| Compound | System | Functional | Remark | (+2/0) charge transition level above the a-In₂O₃ VBM [eV] | (+2/0) charge transition level below the CBM of amorphous In₂O₃ [eV] | (+2/0) charge transition level above the a-HfO₂ VBM [eV] | (+2/0) charge transition level below the CBM of amorphous HfO₂ [eV] |
|---|---|---|---|---|---|---|---|
| an O vacancy near the interface of amorphous HfO2 on amorphous In2O3 | 6.5 Å into the amorphous In2O3 from interface 1, at a site bonded to 4 In | DFT-HSE06 | one site in one model; one charge is only metastable; the glass itself may hold the carrier; a lower structure may be missing; this method missed its lab check | 2.49 | -0.46 | 2.69 | 2.86 |